1. CaPt3O4 (calcium platinum oxide) (Pm-3n): r²SCAN absorption of a small sphere in water (400 to 700 nm) 18 μm²/μm³, absorption of a small sphere in water (700 to 1350 nm) 8.0 μm²/μm³
2. Ba-Ca-Pt-Sn compound BaCaPt2Sn2 (P-3m1): r²SCAN field gradient Vzz (Ba) -7.12 ×10²¹ V/m², field gradient's asymmetry (Ba) 0.00, quadrupole coupling size (Ba) 40.6 MHz, highest NQR line (Ba) 20.3 MHz, field gradient Vzz (Ca) 1.40 ×10²¹ V/m², field gradient's asymmetry (Ca) 0.00
3. Zr4PN2S (P-6m2): r²SCAN mean Bader charge (Zr) 1.76 e, mean Bader charge (P) -1.61 e, mean Bader charge (N) -1.98 e, mean Bader charge (S) -1.46 e
4. K2SeS2O6 (P21/c): HSE06 calculated band gap 4.41 eV